| Formula | Space group | Functional | Result | observed |
|---|---|---|---|---|
| NaBeBO$_3$ | P2$_1$/c | r2SCAN+rVV10 | crystallographic density D$_x$ 2.63 g/cm3; decomposition energy (negative if stable) 111 meV atom⁻¹; E$_{coh}$ per atom 5.86 eV per atom | - |
| Ti$_2$TcBe | Fm$\bar{3}$m | DFT (r2SCAN) | crystallographic density D$_x$ 5.99 g/cm3; E$_{coh}$ per atom 5.20 eV per atom; DOS at the Fermi level 0.60 per eV per atom | - |
| thallium magnesium chloride | Cmcm | r2SCAN+rVV10 | crystallographic density D$_x$ 4.64 g/cm3; decomposition energy (negative if stable) 10 meV atom⁻¹; E$_{coh}$ per atom 3.46 eV per atom | - |
| Ra$_3$Fe$_4$O$_8$Cl$_2$ | C2/m | DFT (r2SCAN) | crystallographic density D$_x$ 5.76 g/cm3; decomposition energy (negative if stable) 94 meV atom⁻¹; E$_{coh}$ per atom 5.02 eV per atom | - |
| bismuth telluride chloride | P6$_3$mc | r2SCAN+D4 | crystallographic density D$_x$ 6.15 g/cm3; decomposition energy (negative if stable) -32 meV atom⁻¹ | - |
| KLiNi$_2$O$_4$ | Cmcm | r2SCAN+U | crystallographic density D$_x$ 4.72 g/cm3; decomposition energy (negative if stable) 40 meV atom⁻¹ | - |
| TlLuSe$_2$ | P6$_3$/mmc | r2SCAN+rVV10 | crystallographic density D$_x$ 8.15 g/cm3; decomposition energy (negative if stable) -71 meV atom⁻¹; E$_{coh}$ per atom 4.63 eV per atom | - |
| lutetium oxyhydride | F$\bar{4}$3m | DFT (r2SCAN) | crystallographic density D$_x$ 9.28 g/cm3; decomposition energy (negative if stable) -21 meV atom⁻¹ | - |
| K$_3$Mn$_{10}$Ge$_2$As$_5$ | P4mm | DFT (r2SCAN) | crystallographic density D$_x$ 4.60 g/cm3; decomposition energy (negative if stable) 33 meV atom⁻¹; E$_{coh}$ per atom 3.30 eV per atom; DOS at the Fermi level 0.27 per eV per atom | - |
| CoMnSe3 | R3c | DFT (r2SCAN) | crystallographic density D$_x$ 6.24 g/cm3; decomposition energy (negative if stable) 100 meV atom⁻¹; E$_{coh}$ per atom 3.58 eV per atom; DOS at the Fermi level 0.29 per eV per atom | - |
| gallium triiodide | C2/m | r2SCAN+D4 | crystallographic density D$_x$ 4.17 g/cm3; decomposition energy (negative if stable) 13 meV atom⁻¹ | GaI3 (phase not stated): density 4.5 g/cm³ |
| RbLu$_2$F$_7$ | C2/m | r2SCAN+rVV10 | crystallographic density D$_x$ 7.36 g/cm3; decomposition energy (negative if stable) 96 meV atom⁻¹; E$_{coh}$ per atom 5.73 eV per atom | - |
| NaMgSb | P4/nmm | r2SCAN+rVV10 | crystallographic density D$_x$ 3.46 g/cm3; decomposition energy (negative if stable) -121 meV atom⁻¹; E$_{coh}$ per atom 2.56 eV per atom | - |
| elpasolite Cs2NaLaCl6 | Fm-3m | r2SCAN+rVV10 | crystallographic density D$_x$ 3.29 g/cm3; decomposition energy (negative if stable) 17 meV atom⁻¹; E$_{coh}$ per atom 4.01 eV per atom | Cs2NaLaCl6 (elpasolite, Fm-3m): density 3.26 g/cm³ (single crystal, Ce-doped) |
| Ta$_3$Pb | Pm$\bar{3}$n | DFT (r2SCAN) | crystallographic density D$_x$ 16.35 g/cm3; decomposition energy (negative if stable) 213 meV atom⁻¹; E$_{coh}$ per atom 6.46 eV per atom; DOS at the Fermi level 1.01 per eV per atom | - |
| Li2(HF2)F | P-6m2 | DFT (PBE) | crystallographic density D$_x$ 2.32 g/cm3; decomposition energy (negative if stable) 24 meV atom⁻¹; E$_{coh}$ per atom 4.00 eV per atom | - |
| W$_2$MnB$_2$ | Immm | DFT (r2SCAN) | crystallographic density D$_x$ 14.03 g/cm3; decomposition energy (negative if stable) 51 meV atom⁻¹; E$_{coh}$ per atom 6.69 eV per atom; DOS at the Fermi level 0.46 per eV per atom | - |
| K2PtBr5 | P4/m | DFT (r2SCAN) | crystallographic density D$_x$ 4.05 g/cm3; decomposition energy (negative if stable) 38 meV atom⁻¹; E$_{coh}$ per atom 2.94 eV per atom | - |
| V$_3$WB$_4$ | Pmm2 | DFT (PBE) | crystallographic density D$_x$ 8.35 g/cm3; decomposition energy (negative if stable) -3 meV atom⁻¹; E$_{coh}$ per atom 6.96 eV per atom; DOS at the Fermi level 0.40 per eV per atom | - |
| Fe$_3$Os$_2$ | R$\bar{3}$m | DFT (r2SCAN) | crystallographic density D$_x$ 14.03 g/cm3; decomposition energy (negative if stable) 146 meV atom⁻¹; E$_{coh}$ per atom 5.90 eV per atom; DOS at the Fermi level 0.66 per eV per atom | - |
| AlAs₂AuK₂ | Pmma, orthorhombic | DFT (r2SCAN) | crystallographic density D$_x$ 4.53 g/cm3; decomposition energy (negative if stable) 119 meV atom⁻¹; E$_{coh}$ per atom 2.94 eV per atom; DOS at the Fermi level 0.05 per eV per atom | - |
| Na$_2$CdS$_2$ | I4$_1$/acd | DFT (r2SCAN) | crystallographic density D$_x$ 3.23 g/cm3; decomposition energy (negative if stable) 309 meV atom⁻¹; E$_{coh}$ per atom 2.63 eV per atom | - |
| Hf$_2$Re$_3$Fe | P6$_3$/mmc | DFT (r2SCAN) | crystallographic density D$_x$ 16.29 g/cm3; decomposition energy (negative if stable) -9 meV atom⁻¹; E$_{coh}$ per atom 7.07 eV per atom; DOS at the Fermi level 0.54 per eV per atom | - |
| In$_2$TeS | R3m | r2SCAN+rVV10 | crystallographic density D$_x$ 5.23 g/cm3; decomposition energy (negative if stable) 54 meV atom⁻¹; E$_{coh}$ per atom 3.24 eV per atom | - |